{"formula": "C3 Hf4 N1", "sg": "R-3m", "xc": "r2SCAN", "specific surface energy of the easiest face in its most favourable termination [J m⁻²]": 1.82, "WF of the most easily formed facet in its most stable termination [eV]": 3.25}
{"formula": "Ba2 Ga7 Sn1", "sg": "P-4m2", "xc": "r2SCAN+rVV10", "specific surface energy of the easiest face in its most favourable termination [J m⁻²]": 0.53, "WF of the most easily formed facet in its most stable termination [eV]": 4.08}
{"formula": "C4 Rh1 Sc3", "sg": "C2/m", "xc": "r2SCAN", "specific surface energy of the easiest face in its most favourable termination [J m⁻²]": 1.56, "WF of the most easily formed facet in its most stable termination [eV]": 3.54}
{"formula": "Mn1 P1 Ru1", "sg": "P-62m", "xc": "r2SCAN", "specific surface energy of the easiest face in its most favourable termination [J m⁻²]": 1.54}
{"formula": "Chevrel-phase Mo3Te4", "xc": "PBEsol", "specific surface energy of the easiest face in its most favourable termination [J m⁻²]": 0.34, "WF of the most easily formed facet in its most stable termination [eV]": 4.86}
{"formula": "Y2Zr3Si4", "sg": "P21/c", "xc": "r2SCAN+rVV10", "specific surface energy of the easiest face in its most favourable termination [J m⁻²]": 1.54, "WF of the most easily formed facet in its most stable termination [eV]": 3.27}
{"formula": "V-phase Sc2AlSi2", "xc": "r2SCAN+rVV10", "specific surface energy of the easiest face in its most favourable termination [J m⁻²]": 1.39, "WF of the most easily formed facet in its most stable termination [eV]": 4.58}
{"formula": "Nb5 S2", "sg": "I4/mmm", "xc": "r2SCAN+rVV10", "specific surface energy of the easiest face in its most favourable termination [J m⁻²]": 0.36, "WF of the most easily formed facet in its most stable termination [eV]": 4.22}
{"formula": "Y15C19", "sg": "P4/mnc", "xc": "r2SCAN", "specific surface energy of the easiest face in its most favourable termination [J m⁻²]": 1.05, "WF of the most easily formed facet in its most stable termination [eV]": 2.75}
{"formula": "Mn2 Ni1", "sg": "Immm", "xc": "r2SCAN+rVV10", "specific surface energy of the easiest face in its most favourable termination [J m⁻²]": 1.91, "WF of the most easily formed facet in its most stable termination [eV]": 4.70}
{"formula": "hübnerite (MnWO4)", "xc": "r2SCAN+rVV10", "specific surface energy of the easiest face in its most favourable termination [J m⁻²]": 0.73}
{"formula": "Gd2BiO2", "sg": "I4/mmm", "xc": "r2SCAN", "specific surface energy of the easiest face in its most favourable termination [J m⁻²]": 0.82, "WF of the most easily formed facet in its most stable termination [eV]": 3.31}
{"formula": "Hf1 Pa1 Tc2", "sg": "Fm-3m", "xc": "r2SCAN", "specific surface energy of the easiest face in its most favourable termination [J m⁻²]": 1.39, "WF of the most easily formed facet in its most stable termination [eV]": 3.54}
{"formula": "Rh1 Y1 Zn1", "sg": "Pnma", "xc": "r2SCAN", "specific surface energy of the easiest face in its most favourable termination [J m⁻²]": 1.22}
{"formula": "O5 Sc1 Ti2", "sg": "C2/c", "xc": "r2SCAN", "specific surface energy of the easiest face in its most favourable termination [J m⁻²]": 1.17, "WF of the most easily formed facet in its most stable termination [eV]": 4.31}
{"formula": "KPtSn2", "sg": "Cmcm", "xc": "r2SCAN", "specific surface energy of the easiest face in its most favourable termination [J m⁻²]": 0.22, "WF of the most easily formed facet in its most stable termination [eV]": 2.03}
{"formula": "Fe2 Ge3 Mn1", "sg": "Cmmm", "xc": "r2SCAN", "specific surface energy of the easiest face in its most favourable termination [J m⁻²]": 0.94, "WF of the most easily formed facet in its most stable termination [eV]": 4.98}
{"formula": "Be1 Hf6 Sb2", "sg": "P-62m", "xc": "r2SCAN+rVV10", "specific surface energy of the easiest face in its most favourable termination [J m⁻²]": 1.60, "WF of the most easily formed facet in its most stable termination [eV]": 4.07}
{"formula": "Ca3 Ga4 Ni4", "sg": "I-43m", "xc": "r2SCAN", "specific surface energy of the easiest face in its most favourable termination [J m⁻²]": 0.88, "WF of the most easily formed facet in its most stable termination [eV]": 2.68}
{"formula": "Ta2V2C3", "sg": "R-3m", "xc": "r2SCAN", "specific surface energy of the easiest face in its most favourable termination [J m⁻²]": 1.99, "WF of the most easily formed facet in its most stable termination [eV]": 3.91}
{"formula": "Bi1 Sc2 Te1", "sg": "Pbcm", "xc": "r2SCAN", "specific surface energy of the easiest face in its most favourable termination [J m⁻²]": 0.75, "WF of the most easily formed facet in its most stable termination [eV]": 4.15}
{"formula": "C1 Nb3 Si1", "sg": "Cmcm", "xc": "r2SCAN", "specific surface energy of the easiest face in its most favourable termination [J m⁻²]": 1.95, "WF of the most easily formed facet in its most stable termination [eV]": 4.33}
{"formula": "In1 Se2 Ta1", "sg": "P-6m2", "xc": "r2SCAN", "specific surface energy of the easiest face in its most favourable termination [J m⁻²]": 0.18, "WF of the most easily formed facet in its most stable termination [eV]": 5.42}
{"formula": "C1 Rh3 Y1", "sg": "Pm-3m", "xc": "r2SCAN", "specific surface energy of the easiest face in its most favourable termination [J m⁻²]": 1.77}
{"formula": "Sc6Sb5Te", "sg": "C2/m", "xc": "r2SCAN+rVV10", "specific surface energy of the easiest face in its most favourable termination [J m⁻²]": 0.70, "WF of the most easily formed facet in its most stable termination [eV]": 4.00}
{"formula": "Cu1 La1 Pd1", "sg": "P-62m", "xc": "r2SCAN", "specific surface energy of the easiest face in its most favourable termination [J m⁻²]": 1.01}
{"formula": "Hf1 Mn2 Ti6", "sg": "C2/m", "xc": "r2SCAN", "specific surface energy of the easiest face in its most favourable termination [J m⁻²]": 1.92, "WF of the most easily formed facet in its most stable termination [eV]": 3.62}
{"formula": "Nb1 W3", "sg": "Fm-3m", "xc": "r2SCAN", "specific surface energy of the easiest face in its most favourable termination [J m⁻²]": 2.48, "WF of the most easily formed facet in its most stable termination [eV]": 4.58}
{"formula": "C1 O2 Sc3", "sg": "Immm", "xc": "r2SCAN", "specific surface energy of the easiest face in its most favourable termination [J m⁻²]": 1.70, "WF of the most easily formed facet in its most stable termination [eV]": 2.65}
{"formula": "Sb4AsTe7", "sg": "P-3m1", "xc": "r2SCAN+rVV10", "specific surface energy of the easiest face in its most favourable termination [J m⁻²]": 0.08}
{"formula": "N1 Ta1 W1", "sg": "P4/nmm", "xc": "r2SCAN", "specific surface energy of the easiest face in its most favourable termination [J m⁻²]": 1.48, "WF of the most easily formed facet in its most stable termination [eV]": 2.60}
{"formula": "Si1 W1 Zr1", "sg": "Pnma", "xc": "r2SCAN", "specific surface energy of the easiest face in its most favourable termination [J m⁻²]": 2.22, "WF of the most easily formed facet in its most stable termination [eV]": 3.77}